## Ca$_{2}$ScPd$_{3}$As$_{4}$ (P$\bar{4}$m2, tetragonal)
hybrid DFT (HSE06) results
N(E) within ~0.4 eV of E$_{F}$: 0.285 states/eV per atom

## YSc2In3N6 (Pmmm), Si substituting for N (next to 4 In and 2 Sc), 1 in 24
DFT (r2SCAN) results
substitution energy: 5.15 eV

## NpSbTe (P4/nmm, tetragonal), neutral neptunium vacancy, 24-atom supercell, referenced to the pure elements
DFT (LDA) results
remark: doubtful: it includes the strain energy of another functional's geometry
formation energy: 1.33 eV

## Fe$_{6}$CoNi$_{3}$ (P4mm, tetragonal)
WC results
N(E) within ~0.4 eV of E$_{F}$: 0.915 states/eV per atom
DOS spin polarization near E$_{F}$: -45.42 %
largest atomic spin magnetic moment: 2.639 μ_B

## Cd$_{7}$ZnSeTe$_{7}$ (Cm, monoclinic), antimony substitutional on tellurium (site 3 of 7), 1 of 21 replaced
hybrid DFT (HSE06) results
theoretical energy gap between occupied and unoccupied states: 0.000 eV

## La5CoAu2 (Pbam), (010) surface, 6.2 Å film
DFT (r2SCAN) results
N(E) within ~0.2 eV of E$_{F}$: 1.098 states/eV per atom

## CrAg$_{3}$Se$_{4}$ (P$\bar{4}$3m, cubic), cadmium substitutional on silver, 1 of 12 replaced
hybrid DFT (HSE06) results
total spin moment m$_{s}$ of the cell: 5.554 μ_B
largest atomic spin magnetic moment: 2.618 μ_B

## AgGeTaO$_{5}$ (C2/c, monoclinic), magnesium substitutional on silver, 1 of 4 replaced
DFT-PBEsol results
substitution energy: -3.15 eV

## MgHgZnS$_{3}$ (P3m1, trigonal), indium substitutional on mercury (site 2 of 2), 1 of 8 replaced
DFT (LDA) results
remark: doubtful: the moment doesn't fit the electron count, so bands are partly filled on this k-mesh
total spin moment m$_{s}$ of the cell: 0.550 μ_B
largest atomic spin magnetic moment: 0.031 μ_B

## Zr$_{3}$Cr$_{2}$N$_{5}$ (C2/m, monoclinic), (100)-oriented surface, 13.1 Å thin film
hybrid DFT (HSE06) results
net spin moment: 0.59 μB per atom

## ZrRuAl (Cmcm), neutral Ru vacancy, 36-atom cell, from the pure elements
DFT (r2SCAN) results
formation energy: 2.37 eV

## Ta$_{2}$CSeS (P2/m, monoclinic)
r²SCAN+D3(BJ) results
average distance from S to its 3 nearest neighbors: 2.481 Å
average distance from Se to its 3 nearest neighbors: 2.605 Å

## Co3N (P6322)
hybrid DFT (HSE06) results
remark: doubtful: the cell isn't fully relaxed
N(E) within ~0.4 eV of E$_{F}$: 0.200 states/eV per atom
DOS spin polarization near E$_{F}$: -67.73 %
largest atomic spin magnetic moment: 2.110 μ_B

## Mg$_{3}$In$_{2}$Sn$_{3}$ (P$\bar{1}$, triclinic), gallium substitutional on indium, 1 of 8 replaced
DFT-PBEsol results
N(E) within ~0.4 eV of E$_{F}$: 0.411 states/eV per atom

## Ag$_{2}$HgSiS$_{3}$Te (Cm, monoclinic), (010)-oriented surface, 4.0 Å thin film
DFT-PBEsol results
electron affinity: 4.10 eV

## Ag$_{5}$Se (P$\bar{6}$2m, hexagonal), neutral silver vacancy (next to 10 Ag and 2 Se), 36-site supercell, μ_Ag at the Ag-rich limit
MACE-MPA-0 (machine-learned potential) results
formation energy: 0.43 eV

## Ti2NbZn (I4/mmm), (100) surface, 7.9 Å film
DFT (r2SCAN) results
E$_{surf}$: 2.01 J/m2

## Ga$_{5}$P$_{4}$Sb (Cm, monoclinic), (010)-oriented surface, 3.9 Å thin film
hybrid DFT (HSE06) results
ionization potential: 5.83 eV

## ScSnTe (P4/nmm, tetragonal), (100)-oriented surface, 10.1 Å thin film
DFT-PBEsol results
E$_{surf}$: 0.89 J/m2

## BaNb$_{4}$O$_{6}$ (P4/mmm, tetragonal), boron substitutional on oxygen (6-fold site), 1 of 24 replaced
hybrid DFT (HSE06) results
substitution energy: 6.92 eV

## Pd2Hf3Si4 (C2/m)
rMS-RPBEl results
N(E) within ~0.4 eV of E$_{F}$: 0.360 states/eV per atom

## Ga$_{3}$Al$_{2}$N$_{4}$P (Cm, monoclinic), neutral gallium vacancy (site 3 of 3), 30-atom supercell, referenced to the pure elements
DFT-PBEsol results
formation energy: 2.42 eV

## PdNi$_{5}$ (P$\bar{3}$m1, trigonal), (10$\bar{1}$0)-oriented surface, 11.0 Å thin film
hybrid DFT (HSE06) results
theoretical energy band gap: 0.00 eV

## Sr$_{2}$CaAu$_{2}$ (P4/mbm, tetragonal)
DFT (r2SCAN) results
lattice parameter a: 8.237 Å
unit cell dimension c: 4.509 Å